Calculated properties

* AlNbTiC [No. 187], point defect Hg_Al (next to 6 Al and 6 Ti), 1 of 8 replaced: AM05 (remark: doubtful: it includes the strain energy of another functional's geometry) ΔE_sub 0.39 eV
* Sn4S5Se3 [No. 1], point defect Cl_S (site 5 of 5), 1 of 10 replaced: PBE+D3(BJ) ΔE_sub -0.48 eV
* Sn2STe [No. 166], point defect P_S, 1 of 7 replaced: PET-OMAD-S (machine-learned potential) ΔE_sub 0.88 eV
* MoWTe4 [No. 187], point defect In_W, 1 of 4 replaced: rev-vdW-DF2 ΔE_sub 2.11 eV
* vacancy-ordered double perovskite Cs2TeCl6, point defect Bi_Te, 1 of 4 replaced: DFT-r2SCAN ΔE_sub -0.63 eV
* LaYNb2O8 [C2], Re substituting for Nb (site 2 of 2), 1 in 4: DFT-PBE (remark: doubtful: it includes the strain energy of another functional's geometry) ΔE_sub 5.06 eV
* GeSi2C2Sn [P3m1], P substituting for Si (next to 4 C), 1 in 8: DFT-PBEsol ΔE_sub 1.52 eV
* SnSi3 [R-3m], Al substituting for Sn, 1 in 8: PET-OMAD-S (machine-learned potential) ΔE_sub 0.00 eV